- tetragonal Pt2HfSi2 (I4/mmm): DFT-r2SCAN a 4.002 Å, c-axis length 9.942 Å
- trigonal Bi2CuY6 (P31m), neutral Cu-on-Y antisite defect (14-fold site), periodic cell with 27 atoms: DFT-r2SCAN DOS spin polarization near E_F 2.50 %, maximum local spin moment 0.580 μB
- tetragonal Al2Co3Mg (P4/mmm), (110) facet, 8.1 Å thick layer: DFT (LDA) work function Φ 4.42 eV
- orthorhombic CuHf2Si4 (Cmcm), (001) facet, 9.1 Å thick layer: HISS density of states within about 0.2 eV of the Fermi energy 0.337 states/eV per atom
- trigonal WNb4C2N3 (P3m1), Si atom occupying a C lattice site (site 2 of 2), dopant: Si, 25%: DFT-PBEsol density of states within about 0.4 eV of the Fermi energy 0.343 states/eV per atom
- SrPdSb (I41md), (100) surface, 6.7 Å film: DFT-r2SCAN work function Φ 3.51 eV
- Nb (Fd-3m), (111) surface, 11.0 Å film: r²SCAN+SOC density of states within about 0.2 eV of the Fermi energy 0.751 states/eV per atom
- W2GeSi3 (P21/m): DFT-r2SCAN a 4.563 Å, length of lattice vector b 4.584 Å, c-axis length 7.930 Å
- trigonal In2AuPd (P-3m1), (10-10) facet, 7.3 Å thick layer: r²SCAN+SOC density of states within about 0.2 eV of the Fermi energy 0.446 states/eV per atom
- monoclinic InPd5Sc6 (C2/m), neutral Pd vacancy (site 3 of 3), periodic cell with 24 atoms: DFT-HSE06 density of states within about 0.4 eV of the Fermi energy 0.513 states/eV per atom
- trigonal Ti3Si5C8 (P3m1), P atom occupying a Si lattice site (site 1 of 5), dopant: P, 20%: r²SCAN0 (remark: doubtful: the moment doesn't fit the electron count, so bands are partly filled on this k-mesh) net μ_spin per cell 0.625 μB, maximum local spin moment 0.113 μB
- monoclinic MgCa3C6 (Pm): PET-MAD-S 1.6 (machine-learned potential) Debye temperature (elastic) 438.1 K